Computed values

AlIn3Sb4 with +1.15% applied strain by HSE with spin-orbit coupling, exact exchange interpolated by composition => height of the lowest X or L valley 0.401 eV